According to hybrid DFT (HSE06), monoclinic CdAlGaSe4 (C2) (remark: doubtful: it includes the strain energy of another functional's geometry) has an excess enthalpy over a mechanical mixture of I-4 CdGa2Se4 and I-4 CdAl2Se4 of 0.365 meV/atom.